Computed values

NaOsF6 in Fm-3m was studied in r2SCAN meta-GGA, where its average Bader volume per Na atom equals 8.2 Å³, its average Bader volume per Os atom equals 10.5 Å³ and its average Bader volume per F atom equals 16.7 Å³.